Simulation summary

AsCdP (#92) (temperature: 300) was studied in Boltzmann equation in r²SCAN, where its ⟨Γ/ω⟩ (phonon BTE, r2SCAN, 300 K) equals 1.05 % and its wave-like tunneling fraction of the lattice thermal conductivity at room temperature from the Boltzmann transport equation with r2SCAN equals 1.36 %.
Mn2O6Ti (#136) (temperature: 300) was studied in Boltzmann equation in r²SCAN, where its ⟨Γ/ω⟩ (phonon BTE, r2SCAN, 300 K) equals 1.54 % and its wave-like tunneling fraction of the lattice thermal conductivity at room temperature from the Boltzmann transport equation with r2SCAN equals 3.92 %.
Within Boltzmann equation in r²SCAN, MgMnB24C4 (Imm2) (temperature: 300) is found to have a ⟨Γ/ω⟩ (phonon BTE, r2SCAN, 300 K) of 0.37 % and a wave-like tunneling fraction of the lattice thermal conductivity at room temperature from the Boltzmann transport equation with r2SCAN of 2.28 %.
HgLiRbTe2 (#62) (temperature: 300) was studied in Boltzmann equation in r²SCAN+rVV10, where its ⟨Γ/ω⟩ (phonon BTE, r2SCAN, 300 K) equals 5.94 %.
Within Boltzmann equation in r²SCAN, Se6Ta2VW (#182) (temperature: 300) is found to have a ⟨Γ/ω⟩ (phonon BTE, r2SCAN, 300 K) of 0.41 % and a wave-like tunneling fraction of the lattice thermal conductivity at room temperature from the Boltzmann transport equation with r2SCAN of 1.64 %.
Within Boltzmann equation in r²SCAN+rVV10, AgAuMgSiTe4 (#82) (temperature: 300) is found to have a ⟨Γ/ω⟩ (phonon BTE, r2SCAN, 300 K) of 14.66 %.
AlN3Ra3 (#176) (temperature: 300) was studied in Boltzmann equation in r²SCAN, where its ⟨Γ/ω⟩ (phonon BTE, r2SCAN, 300 K) equals 3.43 % and its wave-like tunneling fraction of the lattice thermal conductivity at room temperature from the Boltzmann transport equation with r2SCAN equals 7.28 %.
calcite-type chromium borate (temperature: 300) was studied in Boltzmann equation in r²SCAN, where its ⟨Γ/ω⟩ (phonon BTE, r2SCAN, 300 K) equals 0.60 % and its wave-like tunneling fraction of the lattice thermal conductivity at room temperature from the Boltzmann transport equation with r2SCAN equals 1.00 %.
Within Boltzmann equation in r²SCAN+rVV10, AuGaTe2 (#72) (temperature: 300) is found to have a ⟨Γ/ω⟩ (phonon BTE, r2SCAN, 300 K) of 9.34 %.
GeK2S4Zn (#15) (temperature: 300) was studied in Boltzmann equation in r²SCAN, where its ⟨Γ/ω⟩ (phonon BTE, r2SCAN, 300 K) equals 9.90 %.
Ag2AuTe6Y3 (#157) (temperature: 300) was studied in Boltzmann equation in r²SCAN, where its ⟨Γ/ω⟩ (phonon BTE, r2SCAN, 300 K) equals 16.82 %.
CrFKO4Zn (#33) (temperature: 300) was studied in Boltzmann equation in r²SCAN, where its ⟨Γ/ω⟩ (phonon BTE, r2SCAN, 300 K) equals 6.03 % and its wave-like tunneling fraction of the lattice thermal conductivity at room temperature from the Boltzmann transport equation with r2SCAN equals 61.70 %.
Within Boltzmann equation in r²SCAN, hexagonal delafossite copper scandium oxide (temperature: 300) is found to have a ⟨Γ/ω⟩ (phonon BTE, r2SCAN, 300 K) of 1.41 % and a wave-like tunneling fraction of the lattice thermal conductivity at room temperature from the Boltzmann transport equation with r2SCAN of 0.90 %.
Within Boltzmann equation in r²SCAN, Ba4Sn19Zn4 (#217) (temperature: 300) is found to have a ⟨Γ/ω⟩ (phonon BTE, r2SCAN, 300 K) of 1.85 %.
MgCr2O4 (Fd-3m) (temperature: 300) was studied in Boltzmann equation in r²SCAN, where its ⟨Γ/ω⟩ (phonon BTE, r2SCAN, 300 K) equals 0.46 % and its wave-like tunneling fraction of the lattice thermal conductivity at room temperature from the Boltzmann transport equation with r2SCAN equals 1.39 %.
gadolinium pyrosilicate (#12) (temperature: 300) was studied in Boltzmann equation in r²SCAN, where its ⟨Γ/ω⟩ (phonon BTE, r2SCAN, 300 K) equals 2.10 % and its wave-like tunneling fraction of the lattice thermal conductivity at room temperature from the Boltzmann transport equation with r2SCAN equals 4.33 %.